First-principles data

At the DFT-r2SCAN level, the tetragonal BFe3(100) surface (#82) shows a surface formation energy of 2.6 J/m^2. According to DFT-r2SCAN, the MgO6Sr2Te(110) surface (#12) has a surface formation energy of 1.4 J/m^2. At the DFT-r2SCAN level, the MnNi2(001) surface (#123) shows a surface formation energy of 2.5 J/m^2. At the DFT-r2SCAN level, the Al3FeMn2(110) surface (#123) shows a surface formation energy of 1.8 J/m^2. At the DFT-r2SCAN level, the (0001) surface of Be3Al2Si6O18 (P6/mcc) shows a surface formation energy of 1.7 J/m^2. At the DFT-r2SCAN level, the CaO4Ru(111) surface (#60) shows a surface formation energy of 0.5 J/m^2. According to DFT-r2SCAN, the (101) surface of Ba2AgInO4 (P4/mmm) (remark: may be polar) has a surface formation energy of 0.8 J/m^2. At the DFT-r2SCAN level, the Bi2CaLa2(310) surface (#127) shows a surface formation energy of 0.8 J/m^2. At the DFT-r2SCAN level, the GaZr2(321) surface (#140) shows a surface formation energy of 1.9 J/m^2. At the r²SCAN+rVV10 level, the (110) surface of Ba5Bi2O2 (P4/mmm) shows a surface formation energy of 0.6 J/m^2. According to DFT-r2SCAN, the (201) surface of SrZrF6 (Cmme) has a surface formation energy of 0.5 J/m^2. At the DFT-r2SCAN level, the (011) surface of Ti5ON4 (Immm) shows a surface formation energy of 1.6 J/m^2. At the DFT-r2SCAN level, the (310) surface of CaNi4In6 (I-42m) (no spin) shows a surface formation energy of 1.2 J/m^2. According to DFT-r2SCAN, the NiO3Pr(10-17) surface (#167) has a surface formation energy of 1.5 J/m^2. According to DFT-r2SCAN, the HfPt2Si(112) surface (#63) has a surface formation energy of 1.7 J/m^2. At the DFT-r2SCAN level, the Hf7N8(11-1) surface (#2) shows a surface formation energy of 1.8 J/m^2. According to DFT-r2SCAN, the (001) surface of Fe2Zn3 (I4/mmm) has a surface formation energy of 1.1 J/m^2. At the DFT-r2SCAN level, the orthorhombic SiSr2(011) surface shows a surface formation energy of 0.6 J/m^2. According to DFT-r2SCAN, the Co4Ge3In(11-20) surface (#146) has a surface formation energy of 1.2 J/m^2. At the DFT-r2SCAN level, the (001) surface of ZrGeO4 (I41/a) shows a surface formation energy of 1.1 J/m^2. At the DFT-r2SCAN level, the BeFePt2(213) surface (#139) shows a surface formation energy of 1.9 J/m^2. At the r²SCAN+rVV10 level, the Au3CsK2Sb2(0001) surface (#166) (remark: may be polar) shows a surface formation energy of 0.5 J/m^2. At the DFT-r2SCAN level, the C6MgN6Na4S6(2-1-12) surface (#163) shows a surface formation energy of 0.2 J/m^2. According to DFT-r2SCAN, the (10-3) surface of Zr4Co2In5 (P2/m) has a surface formation energy of 1.4 J/m^2. At the DFT-r2SCAN level, the (001) surface of RuB4 (Pmmn) shows a surface formation energy of 2.4 J/m^2. According to DFT-r2SCAN, the (001) surface of FeCo2 (P4/mmm) has a surface formation energy of 2.8 J/m^2. According to DFT-r2SCAN, the (10-12) surface of hexagonal ZrP (P63/mmc) has a surface formation energy of 1.7 J/m^2. At the r²SCAN+rVV10 level, the SSiTe(201) surface (#12) shows a surface formation energy of 0.1 J/m^2. At the DFT (LDA) level, the BaInPd2(102) surface (#62) shows a surface formation energy of 0.9 J/m^2. At the DFT-r2SCAN level, the BaLu2S4(001) surface (#62) shows a surface formation energy of 0.7 J/m^2. According to DFT-r2SCAN, the CrFeO3(11-20) surface (#161) has a surface formation energy of 1.7 J/m^2. At the r²SCAN+rVV10 level, the Dy5NPb3(10-12) surface (#193) shows a surface formation energy of 1.3 J/m^2.